- CdZrSi2O7 (C2), -4.5% uniaxial strain along [100]: MACE-MPA-0 (machine-learned potential) atomic volume 12.6 Å³/atom
- Ge1 Na2 Sn3 Te6 (No. 12): r2SCAN meta-GGA atomic volume 30.1 Å³/atom